Within rev-vdW-DF2, bond cleavage in CH3OH* yielding CH2OH* and H* on the (110) facet of Mo after preadsorption of 2.3 C5H4Et per nm² (1.75 nm² cell) (remark: this method missed its lab check on clean surfaces' barriers; it binds differently on the clean surface; the clean surface's cell may differ in width) is found to have a change in apparent activation energy relative to the clean surface, both measured from the gas phase of 0.42 eV.